With one-shot HSE06 on r²SCAN+rVV10 orbitals and geometries, we obtain for a freestanding anatase (I41/amd) TiO2 (100) slab with 8 cation layers (2×1 slab model with a 72 Å² cross section, 4 NH3 added to each of its two faces) (remark: this method missed its lab check; sensitive to the arrangement of H; the k-mesh can miss a band edge) an ionisation energy (from the bulk band edge, mean of both faces) of 5.57 eV.

With r²SCAN+rVV10, we obtain for a slab model of the antipolar orthorhombic Pbca Hf0.5Zr0.5O2 (001) surface (free-standing, 6 cation layers) (indexed on a 10.0 × 5.2 × 5.1 Å cell, Hf and Zr in alternate planes, bare, doped with 1 La for Hf and 1 interstitial H per 53 Å² cell, dopants in the outermost cation layer) (remark: not checked against measurements; includes a lasting rearrangement of the host; the k-mesh can miss a band edge) an ionisation energy (face near the dopants) of 6.60 eV, an ionisation energy (far face) of 7.07 eV, an electron affinity (face near the dopants) of 2.62 eV, an electron affinity (far face) of 3.09 eV and a calculated band gap (counting any surface states) of 4.0 eV.

Calculations on a freestanding (100)-oriented ZrO2 thin film 6 cation layers thick, cut from the ferroelectric orthorhombic Pca2_1 phase (polar axis c, 1×2 cell, bare, 1 Al for Zr and 1 F for O per 51 Å² cell, dopants in the outermost cation layer) with one-shot HSE06 on r²SCAN+rVV10 orbitals and geometries (remark: not checked against measurements; the doped film is only metastable; the k-mesh can miss a band edge) yield an ionisation energy (face near the dopants) of 9.14 eV, an ionisation energy (far face) of 8.35 eV, an electron affinity (face near the dopants) of 3.92 eV, an electron affinity (far face) of 3.13 eV and a calculated band gap (counting any surface states) of 5.2 eV.

Calculations on an isolated slab with 6 metal-atom layers built from bulk P21/c HfO2 in the (001) orientation (bare 2×1 supercell of 53 Å² with 2 Dy substituting for Hf and 1 O vacancy, dopants in cation layer 2 from the surface) with r²SCAN+rVV10 (remark: not checked against measurements; includes a lasting rearrangement of the host; the k-mesh can miss a band edge; 4f levels left out) yield an ionisation energy (face near the dopants) of 8.03 eV, an ionisation energy (far face) of 7.42 eV, an electron affinity (face near the dopants) of 3.99 eV, an electron affinity (far face) of 3.37 eV and a calculated band gap (counting any surface states) of 4.0 eV.

Calculations on a free-standing (111) film of 6 cation layers cut from monoclinic (P21/c) HfO2 (bare, doped with 2 Al for Hf and 1 O vacancy per 49 Å² cell, dopants in the outermost cation layer) with one-shot HSE06 on r²SCAN+rVV10 orbitals and geometries (remark: not checked against measurements; the k-mesh can miss a band edge) yield an ionisation energy (face near the dopants) of 8.09 eV, an ionisation energy (far face) of 7.85 eV, an electron affinity (face near the dopants) of 2.45 eV, an electron affinity (far face) of 2.20 eV and a calculated band gap (counting any surface states) of 5.6 eV.

With r²SCAN+rVV10, we obtain for a freestanding (001)-oriented Hf0.5Zr0.5O2 thin film 6 cation layers thick, cut from the ferroelectric orthorhombic Pca2_1 phase (polar axis c, Hf and Zr in alternate planes, 1×2 cell, with 2 × (OH⁻ added on the positive face and H⁺ added on the negative face), doped with 1 Y for Hf and 1 interstitial H per 53 Å² cell, dopants in the outermost cation layer at the polarization's positive face) (remark: not checked against measurements; includes a lasting rearrangement of the host; sensitive to the arrangement of H; the k-mesh can miss a band edge) an ionisation energy (polarization's positive face) of 6.27 eV, an ionisation energy (polarization's negative face) of 5.83 eV, an electron affinity (polarization's positive face) of 2.12 eV, an electron affinity (polarization's negative face) of 1.68 eV and a calculated band gap (counting any surface states) of 4.2 eV.

Calculations on free-standing ZnO(110) film, zinc blende (F-43m), 10 cation layers (indexed with a = 4.5 Å, b = 4.5 Å, c = 4.5 Å, (2×2) slab, each surface with 3 adsorbed HF per 58 Å²) with r²SCAN+rVV10 (remark: not checked against measurements; sensitive to the arrangement of H; the k-mesh can miss a band edge) yield an ionisation energy (mean of both faces) of 6.50 eV, an electron affinity (mean of both faces) of 5.05 eV and a calculated band gap (counting any surface states) of 1.4 eV.

With r²SCAN+rVV10, we obtain for a free-standing (010) film of 6 cation layers cut from polar orthorhombic (Pca21) Hf0.5Zr0.5O2 (polar axis c, Hf and Zr in alternate planes, 2×1 cell, bare, doped with 2 Gd for Hf and 1 O vacancy per 53 Å² cell, dopants in the second cation layer) (remark: not checked against measurements; includes a move of the O vacancy to the surface; the k-mesh can miss a band edge; 4f levels left out) an ionisation energy (face near the dopants) of 7.28 eV, an ionisation energy (far face) of 8.08 eV, an electron affinity (face near the dopants) of 3.15 eV, an electron affinity (far face) of 3.95 eV and a calculated band gap (counting any surface states) of 4.1 eV.

With r²SCAN+rVV10, we obtain for a free-standing (101) film of 6 cation layers cut from tetragonal (P42/nmc) Hf0.5Zr0.5O2 (indexed on a 3.6 × 3.6 × 5.2 Å cell, Hf and Zr in alternate planes, bare, doped with 2 Lu for Hf and 1 O vacancy per 45 Å² cell, dopants in the second cation layer) (remark: not checked against measurements; the k-mesh can miss a band edge; 4f levels left out) an ionisation energy (face near the dopants) of 6.11 eV, an ionisation energy (far face) of 7.15 eV, an electron affinity (face near the dopants) of 1.91 eV, an electron affinity (far face) of 2.95 eV and a calculated band gap (counting any surface states) of 4.2 eV.

Calculations on the 6-cation-layer rutile (P42/mnm) GeO2(101) slab in vacuum (2×1 slab model with a 46 Å² cross section, 2 HF added to each of its two faces) with one-shot HSE06 on r²SCAN+rVV10 orbitals and geometries (remark: not checked against measurements; sensitive to the arrangement of H; the k-mesh can miss a band edge) yield an ionisation energy (mean of both faces) of 9.06 eV, an electron affinity (mean of both faces) of 5.44 eV and a calculated band gap (counting any surface states) of 3.6 eV.

Calculations on a free-standing (0001) film of 6 cation layers cut from wurtzite (P63mc) GaN (2×2 cell, with 3 × (OH⁻ added on the positive face and H⁺ added on the negative face) per 35 Å² cell) with r²SCAN+rVV10 (remark: not checked against measurements; sensitive to the arrangement of H; the k-mesh can miss a band edge) yield an ionisation energy (polarization's positive face) of 5.12 eV and an electron affinity (polarization's positive face) of 2.89 eV.

Calculations on a free-standing (110) film of 6 cation layers cut from rutile (P42/mnm) TiO2 (2×1 cell, bare, doped with 1 Si for Ti per 38 Å² cell, dopants in the second cation layer) with one-shot HSE06 on r²SCAN+rVV10 orbitals and geometries (remark: not checked against measurements; the k-mesh can miss a band edge) yield an ionisation energy (face near the dopants) of 8.31 eV and an ionisation energy (far face) of 8.21 eV.

With one-shot HSE06 on r²SCAN+rVV10 orbitals and geometries, we obtain for a free-standing (101) film of 3 cation layers cut from tetragonal (P42/nmc) Hf0.5Zr0.5O2 (indexed on a 3.6 × 3.6 × 5.2 Å cell, Hf and Zr in alternate planes, with 4 × (O replaced by 2 F) on each face per 45 Å² cell) (remark: not checked against measurements; it may have no barrier to the lower form; only metastable; the k-mesh can miss a band edge) an ionisation energy (face with the higher vacuum level) of 11.17 eV, an ionisation energy (face with the lower vacuum level) of 11.12 eV, an electron affinity (face with the higher vacuum level) of 4.90 eV, an electron affinity (face with the lower vacuum level) of 4.84 eV and a calculated band gap (counting any surface states) of 6.3 eV.

Calculations on a free-standing (001) film of 6 cation layers cut from monoclinic (P21/c) Hf0.5Zr0.5O2 (Hf and Zr in alternate planes, 2×1 cell, bare, doped with 2 Sm for Hf and 1 O vacancy per 53 Å² cell, dopants in the middle layers) with one-shot HSE06 on r²SCAN+rVV10 orbitals and geometries (remark: not checked against measurements; the k-mesh can miss a band edge; 4f levels left out) yield an ionisation energy (face with the higher vacuum level before doping) of 8.02 eV, an ionisation energy (face with the lower vacuum level before doping) of 8.13 eV, an electron affinity (face with the higher vacuum level before doping) of 3.52 eV, an electron affinity (face with the lower vacuum level before doping) of 3.63 eV and a calculated band gap (counting any surface states) of 4.5 eV.

With r²SCAN+rVV10, we obtain for a free-standing (100) film of 7 cation layers cut from rock salt (Fm-3m) MgO (3×3 cell, bare, doped with 1 Sr for Mg per 79 Å² cell, dopants in the middle layers) (remark: not checked against measurements; the k-mesh can miss a band edge) an ionisation energy (mean of both faces) of 5.46 eV, an electron affinity (mean of both faces) of 1.21 eV and a calculated band gap (counting any surface states) of 4.2 eV.

Calculations on a free-standing (001) film of 6 cation layers cut from monoclinic (P21/c) ZrO2 (2×1 cell, bare, doped with 2 N for O and 1 O vacancy per 54 Å² cell, dopants in the second cation layer) with one-shot HSE06 on r²SCAN+rVV10 orbitals and geometries (remark: not checked against measurements; includes a move of the O vacancy to the surface; the k-mesh can miss a band edge) yield an ionisation energy (face near the dopants) of 7.07 eV, an ionisation energy (far face) of 8.32 eV, an electron affinity (face near the dopants) of 2.34 eV, an electron affinity (far face) of 3.59 eV and a calculated band gap (counting any surface states) of 4.7 eV.